At the transition-state theory on rev-vdW-DF2//r²SCAN+rVV10 level, octylphosphonic acid adsorbed on amorphous SiO₂ with 4.1 OH/nm² (2.90 nm² cell, gas at 10 Pa) (remark: not checked against measurements; one patch of a glass that a learned potential made; the slab has a lower form) shows a log10 of the equilibrium fractional coverage by the intact molecule, ignoring reactions (250 °C) of -1.6.
According to ωB97X-D3(BJ), gaseous MgH(tBu)⁺ (doublet, cation of: (tert-butyl)hydridomagnesium) has a zero-point energy of 3.367 eV.